Calculated properties

Compound	Space group	Case	Functional	Shortest Mg–O interatomic distance [angstrom]	Bond-stretching force constant k between Mg and its nearest O neighbor [eV/Å²]	Mg–O distance to the 2nd nearest O atom [angstrom]	k<sub>stretch</sub>(Mg–O) for the 2nd closest O atom to Mg [eV/Å²]	Mg–O distance (3rd nearest O atom) [angstrom]	Mg–O stretching force constant for the 3rd nearest O atom [eV/Å²]
monoclinic HfO2	P21/c	Mg on Hf's site, charge -2	HSE06 hybrid DFT	2.01	3.3	2.07	1.7	2.13	0.7